Simulation summary

compound & space group & theory & heat of formation [eV atom⁻¹] \\
\hline
LaVF$_{7}$ & P2$_{1}$ & r2SCAN+U+rVV10 & -3.66 \\